{"formula": "β-GaO(OH)", "sg": "No. 31", "xc": "G₀W₀@r2SCAN, before the exciton", "calculated Eg (G0W0, no excitonic correction) [eV]": 6.02}
{"formula": "Tl2SnO3", "sg": "Pnma", "xc": "G₀W₀@r2SCAN, before the exciton", "calculated Eg (G0W0, no excitonic correction) [eV]": 2.32}
{"formula": "orthorhombic Sc2TiO5", "sg": "No. 36", "xc": "G₀W₀@r2SCAN, before the exciton", "calculated Eg (G0W0, no excitonic correction) [eV]": 5.52}
{"formula": "orthorhombic MgGeN2", "sg": "No. 33", "xc": "G₀W₀@r2SCAN, before the exciton", "calculated Eg (G0W0, no excitonic correction) [eV]": 4.67}
{"formula": "cubic Na3LaO3", "sg": "No. 221", "xc": "G₀W₀@r2SCAN, before the exciton", "calculated Eg (G0W0, no excitonic correction) [eV]": 2.75}
{"formula": "CaMo5O8", "sg": "P21/c", "xc": "G₀W₀@r2SCAN, before the exciton", "calculated Eg (G0W0, no excitonic correction) [eV]": 0.61}
{"formula": "monoclinic InVO2(SeO3)2", "sg": "No. 6", "xc": "G₀W₀@r2SCAN, before the exciton", "calculated Eg (G0W0, no excitonic correction) [eV]": 3.69}
{"formula": "monoclinic CaTeO3", "sg": "No. 4", "xc": "G₀W₀@r2SCAN, before the exciton", "calculated Eg (G0W0, no excitonic correction) [eV]": 5.21}
{"formula": "β′-MoO3", "sg": "P21/c", "xc": "G₀W₀@r2SCAN, before the exciton", "calculated Eg (G0W0, no excitonic correction) [eV]": 3.08}